When CH3CH2C_ads on ruthenium (0001) is calculated with optB88-vdW//rev-vdW-DF2 (remark: the same calculation in rev-vdW-DF2 missed its lab check), the reaction energy of formation from gaseous CH4 and gaseous H2 is 1.35 eV.
We ran transition-state theory on RPBE//r²SCAN+rVV10 on the etch step (*Ge)(*GeH)(*Si)Si(OH) + HCl(g) → (*Ge)(*GeH)(*Si)SiCl + H2O(g) (HCl replacing OH) on Si0.5Ge0.5(100) with Si–OH and Ge–H on every dimer, alternating between the two sides of the row (at the Si that starts bonded to O at 1.66, Si at 2.36, Ge at 2.40 and Ge at 2.47 Å, whose 1.66 Å bond breaks, 1.22 nm² cell) (remark: r2SCAN+rVV10 missed its lab check on barriers; one random arrangement of the alloy) and found that its log10 of the rate of passage through the TS in s⁻¹ per free site from the gas-phase reactant at 1 Torr and 25 °C is -14.0, its log10 of the rate of passage through the TS in s⁻¹ per free site from the gas-phase reactant at 1 Torr and 250 °C is -7.1, its log10 of the rate of passage through the TS in s⁻¹ per free site from the gas-phase reactant at 1 Torr and 600 °C is -3.4 and its log10(k/s⁻¹) for barrier crossing from the adsorbed state at 25 °C is -5.8.
We ran B2GP-PLYP-D3(BJ)//ωB97X-D3(BJ) on the gas-phase ion-pair formation e⁻ + ScCl2(SMe) → ScCl(SMe)⁺ + Cl⁻ + e⁻ (remark: not checked against measurements) and found that its thermochemical onset at 0 K is 8.27 eV.
When gaseous IrCl(OH) (name: chloro(hydroxo)iridium) is calculated with PBE0-D3(BJ)//ωB97X-D3(BJ) (remark: not checked against measurements), the EA_vert is 2.20 eV, the electron affinity E(optimized neutral) − E(optimized anion) is 2.40 eV and the VDE (anion) is 2.56 eV.
We ran DD-RSH-CAM on the Ni(i) defect in alpha-germanium(II) selenide (Pnma, no. 62) (remark: a lower state may be missing; less sure for a partly filled d or f shell; a charge may not be stable; this method missed its lab check) and found that its (2+/+) thermodynamic transition level above the valence band edge is 1.07 eV, its (2+/+) thermodynamic transition level below the conduction band edge is 0.22 eV, its (+/0) thermodynamic transition level above the valence band edge is 1.09 eV and its (+/0) thermodynamic transition level below the conduction band edge is 0.20 eV.
When the gas-phase reaction SiCl4(NHMe2) → SiCl4 + HNMe2 is calculated with PBE0-D3(BJ) (remark: not checked against measurements), the bond dissociation enthalpy at 298 K is 20.6 kJ/mol and the reaction entropy at 298 K and 1 bar is 165 J/(mol K).
When the reaction C4H11OSi* + H2 → SiMe3(OMe) + H* at a full inhibitor layer of methoxytrimethylsilane (bound by SiMe3(OMe) → SiC4H11O* + ½ H2; 2.6 per nm²) on bare molybdenum(110) (1.54 nm² cell) is calculated with r²SCAN+rVV10 (remark: this method missed its lab check on layers' densities and losses; a barrierless path may exist; a higher saddle may lie on the way; a lower path may exist; the saddle covers only part of the step), the apparent activation energy relative to the separated reactants is 0.07 eV and the largest barrier from any local minimum along the path is 1.71 eV.
We ran r²SCAN+rVV10 on the reaction [CH2S]H* + RuO4 → [CH2S]ORuO2(OH)* at a full inhibitor layer of methanethiol (bound by MeSH → CH3S* + ½ H2; 6.1 per nm²) on bare Cu(111) (1.48 nm² cell) (remark: not checked against measurements; the adsorbed precursor is ionized, so this holds only at about one per cell) and found that its activation barrier from the adsorbed state is 0.99 eV.
When the reaction SiH3CH3(g) → SiH2CH3* + H* (dissociative adsorption) at the two atoms of one dimer (bare Ge and bare Ge) on otherwise H-terminated Ge(001)-(2×1) (2.56 nm² cell) is calculated with r²SCAN+rVV10, the ZPE correction to the activation barrier, relative to the adsorbed state is -0.04 eV, the ΔE_ZPE of the TS with respect to the separated reactants is -0.02 eV, the zero-point energy correction to the adsorption energy before reaction is 0.02 eV and the ΔZPE of reaction (separated reactants → product) is 0.02 eV.
When gaseous Rh(allyl)3 (name: tris(allyl)rhodium) is calculated with binary-encounter-Bethe (BEB) theory on Hartree-Fock orbitals with an ωB97M-V threshold (remark: not checked against measurements; Hartree-Fock's electronic state may differ from DFT's), the electron-impact ionization rate constant (Maxwellian EEDF, Te = 2 eV) is 1.1e-15 m³/s, the electron-impact ionization rate constant (Maxwellian EEDF, Te = 3 eV) is 7.2e-15 m³/s, the electron-impact ionization rate constant (Maxwellian EEDF, Te = 5 eV) is 4.1e-14 m³/s and the electron-impact ionization rate constant (Maxwellian EEDF, Te = 10 eV) is 2e-13 m³/s.
When Al in place of Hf paired with a vacancy of O at the head-to-tail 90° domain wall on (011) in polar orthorhombic (Pca21) HfO2 (a twin that exchanges b and c, by the operation (a,c,b), charge +1, defect at (0, 0, 0) and (0.25, -0.25, -0.25) of the non-polar parent's cell, 3-fold O site, one defect per 74 Å² of wall, wall moving with oxygen staying in its cation tetrahedron) is calculated with r²SCAN on r²SCAN+rVV10 geometries (remark: not checked against measurements), the pristine-wall migration barrier for the same area of wall is 0.064 eV.
When cleavage of adsorbed cyclo[CH(SiH2)CHCHCHCH] into adsorbed cyclopentadienyl and adsorbed SiH2 on the mixed Co/Si-terminated CoSi(100) surface is calculated with r²SCAN+rVV10//rev-vdW-DF2 (remark: the same calculation in rev-vdW-DF2 missed its lab check; the slab's lower magnetic state isn't used), the activation barrier relative to the adsorbed reactant is 0.88 eV.